DFT results

We ran DFT-LDA on BiMgRb in No. 129 (-1.5% biaxial strain in the (110) plane) and found that its elastic strain energy is 2.526 meV atom⁻¹ and its average of the two in-plane principal stresses (tension taken as positive) is -0.840 GPa.

When AcAg2BS4 in I222 (-3.6% uniaxial strain along [100]) is calculated with r²SCAN, the elastic strain energy is 6.065 meV atom⁻¹ and the uniaxial normal stress (compression negative) is -2.648 GPa.

We ran GGA-PBEsol on tetragonal rutile SnO2 (-3% uniaxial strain along [001], other dimensions held) and found that its elastic strain energy is 15.33 meV atom⁻¹ and its uniaxial normal stress (compression negative) is -13.39 GPa.

We ran TM on Au3NbTe4 in P-43m (-1% biaxial strain in the (110) plane) and found that its elastic strain energy is 1.263 meV atom⁻¹ and its average of the two in-plane principal stresses (tension taken as positive) is -0.638 GPa.

When Cd2CaCs2S4 in No. 12 (+2.4% uniaxial strain along [100], other dimensions held) is calculated with GGA-PBEsol, the elastic strain energy is 2.283 meV atom⁻¹ and the uniaxial normal stress (compression negative) is 1.053 GPa.

When ordered Cd0.25Zn0.5Hg0.25Se0.25Te0.75 in No. 8 (+2% biaxial strain in the (001) plane, other dimensions held) is calculated with Stillinger-Weber (force field), the elastic strain energy is 8.269 meV atom⁻¹ and the average of the two in-plane principal stresses (tension taken as positive) is 2.178 GPa.

When wurtzite ZnSe in No. 186 (-0.5% uniaxial strain along [11-20]) is calculated with r²SCAN, the elastic strain energy is 0.144 meV atom⁻¹ and the uniaxial normal stress (compression negative) is -0.407 GPa.

We ran MACE-MPA-0 (machine-learned potential) on chalcopyrite CdSiAs2 (+4.5% shear strain between [110] and [001]) and found that its elastic strain energy is 5.127 meV atom⁻¹ and its τ is 1.464 GPa.

We ran GGA-PBEsol on AgYSe2 in No. 12 (+0.5% biaxial strain in the (010) plane) and found that its elastic strain energy is 0.309 meV atom⁻¹ and its average of the two in-plane principal stresses (tension taken as positive) is 0.396 GPa.

We ran PET-OMat-S (machine-learned potential) on CsCo2P2 in I4/mmm (-0.8% uniaxial strain along [001]) and found that its elastic strain energy is 0.215 meV atom⁻¹ and its uniaxial normal stress (compression negative) is -0.441 GPa.

We ran r²SCAN+SOC on AuSiAs in No. 160 (+3% uniaxial strain along [11-20], other dimensions held) and found that its elastic strain energy is 6.607 meV atom⁻¹ and its uniaxial normal stress (compression negative) is 3.030 GPa.

When IrNaK2H6 in No. 225 (+0.8% biaxial strain in the (110) plane) is calculated with r²SCAN, the elastic strain energy is 0.372 meV atom⁻¹ and the average of the two in-plane principal stresses (tension taken as positive) is 0.568 GPa.

When ordered Hf0.75Zr0.25O2 in No. 115 (-0.75% biaxial strain in the (100) plane) is calculated with DFT-LDA, the elastic strain energy is 1.396 meV atom⁻¹ and the average of the two in-plane principal stresses (tension taken as positive) is -2.809 GPa.

When ordered PbS0.25Te0.75 in No. 12 (-1.5% uniaxial strain along [010]) is calculated with MACE-MPA-0 (machine-learned potential), the elastic strain energy is 1.028 meV atom⁻¹ and the uniaxial normal stress (compression negative) is -0.653 GPa.

We ran rSCAN on Li5NBr2 in Immm (+1.12% shear strain between [010] and [100]) and found that its elastic strain energy is 0.167 meV atom⁻¹ and its τ is 0.277 GPa.

We ran r²SCAN on GeGa2O4 in No. 40 (+2% biaxial strain in the (010) plane) and found that its elastic strain energy is 5.375 meV atom⁻¹ and its average of the two in-plane principal stresses (tension taken as positive) is 2.924 GPa.

When In2Ba3O6 in No. 139 (+1.5% shear strain between [110] and [001]) is calculated with r²SCAN, the elastic strain energy is 0.500 meV atom⁻¹ and the τ is 0.614 GPa.

When AlGaMgSeS2Te in No. 1 (+1.6% biaxial strain in the (001) plane, other dimensions held) is calculated with r²SCAN+SOC, the elastic strain energy is 3.446 meV atom⁻¹ and the average of the two in-plane principal stresses (tension taken as positive) is 1.302 GPa.

When Al3PAs2 in P3m1 (+1% uniaxial strain along [1-100]) is calculated with GGA-PBEsol, the elastic strain energy is 0.742 meV atom⁻¹ and the uniaxial normal stress (compression negative) is 1.104 GPa.

We ran r²SCAN on ordered CdSe0.5Te0.5 in No. 115 (-0.75% uniaxial strain along [001]) and found that its elastic strain energy is 0.154 meV atom⁻¹ and its uniaxial normal stress (compression negative) is -0.171 GPa.

When ordered Si0.5Sn0.5 in No. 166 (-0.5% uniaxial strain along [0001]) is calculated with MACE-MPA-0 (machine-learned potential), the elastic strain energy is 0.177 meV atom⁻¹ and the uniaxial normal stress (compression negative) is -0.422 GPa.

When Ta5Rh in P4/mmm (+1% biaxial strain in the (001) plane) is calculated with PET-OMat-S (machine-learned potential), the elastic strain energy is 2.750 meV atom⁻¹ and the average of the two in-plane principal stresses (tension taken as positive) is 2.537 GPa.

When ordered Hg0.4Zn0.6S in No. 160 (+1% uniaxial strain along [11-20]) is calculated with SevenNet-l3i5 (machine-learned potential), the elastic strain energy is 0.371 meV atom⁻¹ and the uniaxial normal stress (compression negative) is 0.519 GPa.

When Bi2Pt2Pd in No. 166 (+2% biaxial strain in the (0001) plane, other dimensions held) is calculated with SevenNet-0 (machine-learned potential), the elastic strain energy is 10.81 meV atom⁻¹ and the average of the two in-plane principal stresses (tension taken as positive) is 3.668 GPa.

When cubic perovskite MgKF3 (+3.38% shear strain between [001] and [110]) is calculated with r²SCAN, the elastic strain energy is 2.332 meV atom⁻¹ and the τ is 1.752 GPa.

We ran GGA-PBEsol on chalcostibite CuSbS2 in No. 62 (+2.4% biaxial strain in the (100) plane) and found that its elastic strain energy is 9.023 meV atom⁻¹ and its average of the two in-plane principal stresses (tension taken as positive) is 2.855 GPa.

We ran spline MEAM (force field) on A15 W (+0.75% biaxial strain in the (001) plane) and found that its elastic strain energy is 3.196 meV atom⁻¹ and its average of the two in-plane principal stresses (tension taken as positive) is 4.246 GPa.

We ran MACE-MPA-0+D3(BJ) (machine-learned potential) on pseudocubic Si3P4 in P-43m (-1.5% biaxial strain in the (110) plane) and found that its elastic strain energy is 4.397 meV atom⁻¹ and its average of the two in-plane principal stresses (tension taken as positive) is -2.620 GPa.

We ran r²SCAN+D4 on 15R-ZnS in R3m (+3% biaxial strain in the (0001) plane) and found that its elastic strain energy is 16.85 meV atom⁻¹ and its average of the two in-plane principal stresses (tension taken as positive) is 4.460 GPa.

When LuNaS2 in No. 166 (+3% biaxial strain in the (0001) plane, other dimensions held) is calculated with AM05, the elastic strain energy is 15.58 meV atom⁻¹ and the average of the two in-plane principal stresses (tension taken as positive) is 3.716 GPa.

We ran r²SCAN+D4 on ordered In0.25Ga0.75As in No. 25 (+1% biaxial strain in the (010) plane, other dimensions held) and found that its elastic strain energy is 2.495 meV atom⁻¹ and its average of the two in-plane principal stresses (tension taken as positive) is 1.638 GPa.

We ran GGA-PBEsol on Pb4SnSTe4 in R-3m (+2% biaxial strain in the (10-10) plane) and found that its elastic strain energy is 5.694 meV atom⁻¹ and its average of the two in-plane principal stresses (tension taken as positive) is 1.430 GPa.